Relaxed structures from a DFT study of the aqueous cleavage of the Si-Si bond of Si(OH)3-SiH2SiH3 (a cluster model of silicon) by water; 3 further explicit waters

They can include metastable forms and fragments. Learned potentials proposed many of the starting structures.

The reactants' complex (16 H, 7 O and 3 Si atoms, singlet), relaxed in B3LYP-D4 in a continuum of water:
26
pbc="F F F"
O -0.272 1.445 0.271
Si 1.058 0.683 -0.352
O 2.389 1.48 0.169
O 1.116 0.809 -1.988
Si 1.042 -1.557 0.347
Si -0.855 -2.713 -0.414
O -1.189 0.017 -3.256
O -0.168 1.794 3.016
O 2.567 1.607 2.86
O -2.566 0.806 -0.962
H -1.163 1.21 -0.117
H 2.533 1.524 1.153
H -1.405 0.483 -4.079
H 1.06 -1.613 1.837
H 2.258 -2.268 -0.142
H -0.833 -4.136 0.021
H -2.095 -2.086 0.116
H -0.921 -2.684 -1.9
H -1.222 -0.927 -3.481
H 0.329 0.507 -2.503
H -0.318 1.663 2.05
H -0.602 1.038 3.441
H 2.87 0.768 3.239
H 1.595 1.639 3.046
H -2.201 0.472 -1.814
H -3.005 0.041 -0.559

The products' complex (16 H, 7 O and 3 Si atoms, singlet), relaxed in B3LYP-D4 in a continuum of water:
26
pbc="F F F"
O -1.122 -0.256 1.864
Si -1.153 -0.008 0.256
O -1.909 -1.328 -0.336
O -1.97 1.383 -0.124
Si 0.893 -2.692 -2.467
Si 0.633 -3.721 -0.372
O -0.578 3.8 -0.196
O 0.572 1.442 3.103
O 1.529 2.341 0.672
O 0.317 0.161 -0.421
H -0.544 0.355 2.395
H -2.09 -1.377 -1.286
H -2.857 1.508 0.248
H 2.091 -1.812 -2.478
H 1.085 -3.743 -3.503
H 1.706 -4.739 -0.198
H 0.735 -2.75 0.745
H -0.676 -4.419 -0.291
H 0.885 3.014 0.329
H -0.526 4.122 -1.109
H 0.131 2.168 3.57
H 1 1.861 2.319
H 2.416 2.672 0.466
H 0.874 0.915 -0.103
H -1.141 2.994 -0.24
H -0.298 -1.89 -2.841

An intermediate (16 H, 7 O and 3 Si atoms, singlet), relaxed in B3LYP-D4 in a continuum of water:
26
pbc="F F F"
O 0.315 2.329 -0.348
Si 0.905 0.762 -0.571
O 2.591 1.14 -0.442
O 1.062 0.166 -2.126
Si 0.85 -0.748 1.224
Si 1.669 -2.803 0.439
O -2.841 0.797 1.011
O -1.614 -2.067 -1.967
O -1.396 2.99 1.713
O -1.05 0.353 -0.931
H 1.032 2.975 -0.253
H 2.889 1.463 0.42
H 1.983 0.149 -2.424
H 1.759 -0.299 2.32
H -0.492 -0.977 1.828
H 1.794 -3.826 1.514
H 0.767 -3.362 -0.606
H 3.011 -2.622 -0.178
H -2.417 1.612 1.382
H -2.74 0.124 1.702
H -0.932 -2.713 -1.719
H -1.594 -2.052 -2.937
H -0.78 2.821 0.961
H -1.823 3.836 1.51
H -1.234 -0.544 -1.322
H -1.714 0.492 -0.198

An intermediate (16 H, 7 O and 3 Si atoms, singlet), relaxed in B3LYP-D4 in a continuum of water:
26
pbc="F F F"
O -0.083 -3.486 0.803
Si -0.451 -1.984 0.288
O 0.583 -1.537 -0.879
O -0.439 -1.004 1.604
Si 2.221 1.335 -0.87
Si 2.693 1.244 1.438
O -1.96 -1.884 -0.351
O -1.573 1.505 1.337
O -0.955 1.766 -1.14
O -2.329 -0.033 -2.35
H 0.075 -4.192 0.157
H 0.778 -0.578 -1.03
H 0.377 -0.927 2.126
H 3.331 0.451 -1.4
H 2.794 2.697 -1.2
H 4.096 1.486 1.904
H 1.857 2.221 2.204
H 2.334 -0.095 2.012
H -2.272 -0.783 -1.712
H -2.732 -2.159 0.168
H -1.228 0.606 1.542
H -2.529 1.461 1.499
H 0.056 1.505 -1.154
H -1.248 1.687 -0.156
H -1.475 1.053 -1.671
H -1.919 -0.356 -3.168

An intermediate (16 H, 7 O and 3 Si atoms, singlet), relaxed in B3LYP-D4 in a continuum of water:
26
pbc="F F F"
O -0.309 1.185 1.826
Si 0.542 0.152 0.761
O 1.242 -0.812 2.08
O -0.3 -1.261 0.261
Si 2.67 0.689 -0.12
Si 3.126 -0.906 -1.781
O -2.307 0.415 -2.159
O -3.03 0.915 1.601
O -2.814 -0.995 -0.1
O -0.225 0.963 -0.636
H -0.096 1.005 2.754
H 1.991 -0.393 2.526
H -0.063 -2.031 0.799
H 3.8 0.639 0.857
H 2.734 2.028 -0.779
H 4.443 -0.715 -2.451
H 3.119 -2.278 -1.201
H 2.08 -0.867 -2.84
H -2.774 -0.493 -0.999
H -2.037 -0.09 -2.942
H -2.06 1.078 1.739
H -3.38 0.674 2.472
H -1.816 -1.203 0.066
H -3.024 -0.271 0.6
H -0.053 1.915 -0.656
H -1.457 0.654 -1.678
